First-principles data

PBEsol run on AlSr4Zn (space group P4/mmm) finished: ρ0 × λ (∥ c) = 33.84 10⁻¹⁶ Ω m², Poisson's ratio (Voigt–Reuss–Hill average) = 0.209, speed of sound (longitudinal, polycrystalline) = 3.426 km/s, polycrystalline shear wave velocity = 2.077 km/s, Debye characteristic temperature from elastic data = 207.2 K